A neutral Hf-site vacancy in Hf1 Si1 Ti1 in P31m (27-atom supercell) was studied in HSE, where its N(E) within ~0.4 eV of E_F equals 0.523 states/eV per atom. Within GGA-PBEsol, the neutral H interstitial in Al3 Cu1 Ru1 in I4mm (25-atom cell, μ_i = μ_i(pure element)) is found to have an energy of formation of 0.57 eV. Within rev-vdW-DF2, Ge2 Mo1 Si2 W1 in Amm2 is found to have a N(E) within ~0.4 eV of E_F of 0.189 states/eV per atom. Within GGA-PBEsol, Al3 Ni1 Pt2 in P-4m2 is found to have a N(E) within ~0.4 eV of E_F of 0.507 states/eV per atom. Within SevenNet-0 (machine-learned potential), a Cr-for-Zn substitution in 2H-ZnS (on 1 of 18 sublattice sites) is found to have a substitutional energy of 1.07 eV. Within r²SCAN+rVV10, the (100) surface of LaZnNiGe2 in I-4m2 (8.3 Å film) is found to have a surface energy of 1.51 J/m². A Bi-for-Ge substitution (site 9 of 13) in Ge13 Si3 in R3m (on 1 of 39 sublattice sites) was studied in DFT-LDA (remark: doubtful: it includes the strain energy of another functional's geometry), where its substitutional energy equals 1.37 eV. The (10-11) surface of IrPt in R-3m (4.7 Å film) was studied in optB88-vdW (remark: doubtful: it includes the strain energy of another functional's geometry), where its surface energy equals 2.54 J/m². Within N12, a Ga-for-Si substitution (site 2 of 2) in Si4 Ti5 in P41212 (on 1 of 16 sublattice sites) (remark: doubtful: it includes the strain energy of another functional's geometry) is found to have a substitutional energy of 1.13 eV. Within r²SCAN, Zr3Mn8Al in P3m1 is found to have a N(E) within ~0.4 eV of E_F of 0.905 states/eV per atom, a spin polarization near the Fermi level of 12.62 % and a max. atomic spin moment m_s of 2.348 μ_B. Within rev-vdW-DF2, Br1 Cl5 O6 Os3 in Fmm2 (remark: doubtful: it relaxed to a cell whose proportions differ from the given one's by over 8%) is found to have a N(E) within ~0.4 eV of E_F of 0.665 states/eV per atom and a mixing energy relative to OsO2Cl2 and OsO2Br2 in the I4/mmm structure of -0.324 meV atom⁻¹. Within DFT-LDA, Sb substituting for Sn in ZrSnS2Se2 in Cc (1 in 4) (remark: doubtful: it includes the strain energy of another functional's geometry) is found to have a substitutional energy of 0.46 eV.